Task: estimate the BLYP result for 4H-silicon carbide [#186].
Answer: hole mass (harmonic mean over directions) 0.642 m_e
Measurements on SiC (P63mc) find a hole mass of 1 m_e (4H, density-of-states).

Q: What does RPA@PBEsol give for Bi1 S1 Sc2 [#166] (remark: doubtful: it includes the strain energy of another functional's geometry)?
A: The formation energy is -1.37 eV per atom.

Task: estimate the PBEsol result for As1 Ba4 Ni1 O8 [#65].
Answer: volume 14.5 Å³ per atom

Task: estimate the TASK result for S1 Se1 Sn1 [#186].
Answer: hole mass (harmonic mean over directions) 0.822 m_e

Q: What does HSE06 give for Cd2 Ru1 Zn4 [#139]?
A: The elastic constant C33 is 138.0 GPa, the elastic constant C44 is 63.78 GPa, the Poisson's ratio (Hill average) is 0.282, the longitudinal speed of sound in a polycrystal is 4.468 km/s, the transverse speed of sound in a polycrystal is 2.464 km/s and the elastic Debye temperature is 316.6 K.

Q: What does mBEEF give for Li2 O6 Se1 Si1 [#146]?
A: The computed band gap is 3.87 eV.

Task: estimate the r2SCAN result for Fe1 Ta6 V1 [#65].
Answer: volume 16.6 Å³ per atom

Q: What does r2SCAN-L give for 6R-tantalum(IV) sulfide [#160]?
A: The computed band gap is 0.00 eV.

Task: estimate the MACE-MPA-0 (machine-learned potential) result for In1 Te2 [#164] (-0.5% (10-10) biaxial strain) (remark: doubtful: this method may have relaxed the cell to another structure than the given one).
Answer: volume 31.6 Å³ per atom

Q: What does HSE06 give for ordered Sc3Te0.5Se0.5 [#38] (+1% (001) biaxial strain)?
A: The volume is 22.8 Å³ per atom.

Q: What does r2SCAN give for copper monosulfide [#216]?
A: The formation energy is -0.30 eV per atom.
Experiment gives CuS (hexagonal, P63/mmc) a formation enthalpy of -53 kJ/mol.

Task: estimate the mBEEF result for EuHg [Pm-3m] (started as Pnma).
Answer: spin polarisation near the Fermi level 68.47 % and largest spin moment on one atom 6.732 μB

Task: estimate the PBEsol result for HfZrMo4O16 [C2] (+1% biaxial strain in the (001) plane) (remark: doubtful: two programs disagree under PBEsol).
Answer: reflectance at 589 nm 19.62 % and extinction coefficient at 193 nm 1.265

Task: estimate the HSE06 result for Bi2 Zn1 [#164] (+1.8% shear, axes [1-100] and [0001]) (remark: doubtful: the cells may differ in a second way, such as a distortion that only some of them made, so their differences needn't come from the stated change).
Answer: density of states within about 0.2 eV of the Fermi level 0.308 states/eV per atom

Task: estimate the HSE06 result for bcc tin [#229].
Answer: density of states within about 0.2 eV of the Fermi level 0.510 states/eV per atom and mean Fermi velocity 17.00 10⁵ m/s

Q: What does PBEsol give for Cl6 Ga1 Pd1 [#2]?
A: The volume is 21.0 Å³ per atom.